formula	space group	system	functional	remark	result
trigonal Ta₂CN	P3m1, no. 156	-	r²SCAN+D3(BJ)	-	product of resistivity and electron mean free path in the ab plane 13.64 10⁻¹⁶ Ω m²; (ρλ)_c 8.812 10⁻¹⁶ Ω m²
tetragonal AgCd	P4/mmm, no. 123	-	PBEsol	-	product of resistivity and electron mean free path in the ab plane 8.762 10⁻¹⁶ Ω m²; (ρλ)_c 8.803 10⁻¹⁶ Ω m²
tetragonal TiAu	P4/mmm, no. 123	-	SCAN	doubtful: it relaxed to a cell whose proportions differ from the given one's by over 8%	product of resistivity and electron mean free path in the ab plane 5.109 10⁻¹⁶ Ω m²; (ρλ)_c 7.193 10⁻¹⁶ Ω m²
hexagonal LaGaAl	P6₃/mmc, no. 194	-	PBEsol	-	product of resistivity and electron mean free path in the ab plane 15.32 10⁻¹⁶ Ω m²; (ρλ)_c 23.15 10⁻¹⁶ Ω m²; Hill-averaged Poisson ratio 0.201; longitudinal sound speed in the polycrystalline material 5.035 km/s; polycrystalline transverse sound velocity 3.082 km/s; Debye characteristic temperature from elastic data 352.2 K
tetragonal Ti₂ZnGa	I4/mmm, no. 139	at the lattice parameters of Ti₂ZnSn	PBEsol	-	product of resistivity and electron mean free path in the ab plane 8.002 10⁻¹⁶ Ω m²; (ρλ)_c 15.43 10⁻¹⁶ Ω m²
tetragonal ZrAgGa	I4mm, no. 107	-	r²SCAN+D3(BJ)-ATM	-	product of resistivity and electron mean free path in the ab plane 13.96 10⁻¹⁶ Ω m²; (ρλ)_c 24.20 10⁻¹⁶ Ω m²
ZrTiAu	I4mm	-	PBEsol	-	product of resistivity and electron mean free path in the ab plane 19.63 10⁻¹⁶ Ω m²; (ρλ)_c 19.52 10⁻¹⁶ Ω m²; Hill-averaged Poisson ratio 0.335; longitudinal sound speed in the polycrystalline material 4.544 km/s; polycrystalline transverse sound velocity 2.265 km/s; Debye characteristic temperature from elastic data 286.1 K
Au	Fm-3m	+1.5% biaxial strain in the (111) plane	PBEsol	-	product of resistivity and electron mean free path in the ab plane 8.479 10⁻¹⁶ Ω m²; (ρλ)_c 8.409 10⁻¹⁶ Ω m²; ⟨σ∥⟩ (tension positive) 2.094 GPa
tetragonal ordered SrMg₀.₅Zn₀.₅	P4mm, no. 99	-	r2SCAN	-	product of resistivity and electron mean free path in the ab plane 19.67 10⁻¹⁶ Ω m²; (ρλ)_c 18.55 10⁻¹⁶ Ω m²
cubic metallic lithium	Im3̄m, no. 229	uniaxial [001] strain of +2.4%, laterally clamped	WC	-	product of resistivity and electron mean free path in the ab plane 9.799 10⁻¹⁶ Ω m²; (ρλ)_c 9.806 10⁻¹⁶ Ω m²
hexagonal BaPtSb	P6̄m2, no. 187	-	PBEsol	-	product of resistivity and electron mean free path in the ab plane 12.79 10⁻¹⁶ Ω m²; (ρλ)_c 52.11 10⁻¹⁶ Ω m²
MoSi2-type Ti2Pd	I4/mmm	-	GAM	-	product of resistivity and electron mean free path in the ab plane 10.79 10⁻¹⁶ Ω m²; (ρλ)_c 13.43 10⁻¹⁶ Ω m²
tetragonal SrMgAgSi₂	I4̄m2, no. 119	-	PBEsol	-	product of resistivity and electron mean free path in the ab plane 21.73 10⁻¹⁶ Ω m²; (ρλ)_c 23.33 10⁻¹⁶ Ω m²; Hill-averaged Poisson ratio 0.210; longitudinal sound speed in the polycrystalline material 5.425 km/s; polycrystalline transverse sound velocity 3.285 km/s; Debye characteristic temperature from elastic data 395.4 K
tetragonal TaPt₃	P4/mmm, no. 123	-	r2SCAN	-	product of resistivity and electron mean free path in the ab plane 5.205 10⁻¹⁶ Ω m²; (ρλ)_c 14.78 10⁻¹⁶ Ω m²
rhombohedral Au₂GeSb	R3̄m, no. 166	-	PBEsol	-	product of resistivity and electron mean free path in the ab plane 7.520 10⁻¹⁶ Ω m²; (ρλ)_c 8.469 10⁻¹⁶ Ω m²
hexagonal TaAl	P6̄m2, no. 187	-	LDA	-	product of resistivity and electron mean free path in the ab plane 7.999 10⁻¹⁶ Ω m²; (ρλ)_c 22.45 10⁻¹⁶ Ω m²
cubic potassium metal	Im3̄m, no. 229	+2% biaxial strain in (001), no Poisson relaxation	LDA	-	product of resistivity and electron mean free path in the ab plane 19.62 10⁻¹⁶ Ω m²; (ρλ)_c 19.62 10⁻¹⁶ Ω m²; strain energy 2.351 meV per atom; ⟨σ∥⟩ (tension positive) 0.308 GPa
Ta	Im-3m	-0.5% biaxial strain in the (111) plane	PBEsol	-	product of resistivity and electron mean free path in the ab plane 4.118 10⁻¹⁶ Ω m²; (ρλ)_c 4.084 10⁻¹⁶ Ω m²; strain energy 0.726 meV per atom; ⟨σ∥⟩ (tension positive) -1.428 GPa
tetragonal ruthenium aluminide	P4/mmm, no. 123	-	r2SCAN	-	product of resistivity and electron mean free path in the ab plane 5.603 10⁻¹⁶ Ω m²; (ρλ)_c 5.503 10⁻¹⁶ Ω m²
tetragonal BaRhGa₃	I4mm, no. 107	-	PBEsol	-	product of resistivity and electron mean free path in the ab plane 9.869 10⁻¹⁶ Ω m²; (ρλ)_c 22.98 10⁻¹⁶ Ω m²; Hill-averaged Poisson ratio 0.335; longitudinal sound speed in the polycrystalline material 3.769 km/s; polycrystalline transverse sound velocity 1.879 km/s; Debye characteristic temperature from elastic data 227.7 K
cubic molybdenum	Im3̄m, no. 229	-1.5% [001] uniaxial strain	LAK	-	product of resistivity and electron mean free path in the ab plane 6.876 10⁻¹⁶ Ω m²; (ρλ)_c 6.725 10⁻¹⁶ Ω m²; strain energy 4.993 meV per atom; uniaxial normal stress (compression negative) -6.369 GPa
hexagonal molybdenum phosphide	-	-	PBEsol	-	product of resistivity and electron mean free path in the ab plane 12.53 10⁻¹⁶ Ω m²; (ρλ)_c 8.947 10⁻¹⁶ Ω m²
hexagonal Ti₂PtCuIn₂	P6̄m2, no. 187	-	PBEsol	-	product of resistivity and electron mean free path in the ab plane 24.17 10⁻¹⁶ Ω m²; (ρλ)_c 5.027 10⁻¹⁶ Ω m²; Hill-averaged Poisson ratio 0.344; longitudinal sound speed in the polycrystalline material 4.590 km/s; polycrystalline transverse sound velocity 2.236 km/s; Debye characteristic temperature from elastic data 293.0 K
trigonal MoVN	P3m1, no. 156	-	PBEsol	-	product of resistivity and electron mean free path in the ab plane 7.126 10⁻¹⁶ Ω m²; (ρλ)_c 5.601 10⁻¹⁶ Ω m²